First-principles data

Formula	Case	Theory	Remark	Result
amorphous HfO2 surface with an OH density of 6.7 nm⁻²	reaction O-H* + SiMe2(nOct)(NMe2) → O-SiMe2(nOct)* + HNMe2 (SiMe2(nOct)(NMe2) = (dimethylamino)dimethyl(octyl)silane), surface cell area 2.39 nm², p = 10 Pa	transition-state theory on HSE06-D3(BJ)//r2SCAN+rVV10	r2SCAN+rVV10 missed its lab check on sticking probabilities; a lower path may exist; includes a rearrangement of the surface; one patch of a glass that a learned potential made	common logarithm of the net per-site reaction rate in s⁻¹ at 150 °C, competition from other reactions ignored -11.7; common logarithm of the net per-site reaction rate in s⁻¹ at 250 °C, competition from other reactions ignored -7.5; common logarithm of the net per-site reaction rate in s⁻¹ at 350 °C, competition from other reactions ignored -4.8; common logarithm of the net per-site reaction rate in s⁻¹ at 450 °C, competition from other reactions ignored -4.4
pristine TiN(100)	reaction [C4H11O3Si]* + Mo(CO)6 → [C4H11O3Si]Mo(CO)5* + CO at a full inhibitor layer of butyltrihydroxysilane (bound by Si(nBu)(OH)3 → SiC4H11O3* + ½ H2; 5.6 per nm²), less one molecule per cell,, surface cell area 1.78 nm², p = 10 Pa	transition-state theory on optB88-vdW//r2SCAN+rVV10	not checked against measurements; a higher saddle may lie on the way; a structure isn't fully relaxed; from a constrained structure, not a true saddle; its electronic state is in doubt; the separated products may be too high; with estimated vibrations	common logarithm of the net per-site reaction rate in s⁻¹ at 150 °C, competition from other reactions ignored -28.6; common logarithm of the net per-site reaction rate in s⁻¹ at 250 °C, competition from other reactions ignored -23.5; common logarithm of the net per-site reaction rate in s⁻¹ at 350 °C, competition from other reactions ignored -20.0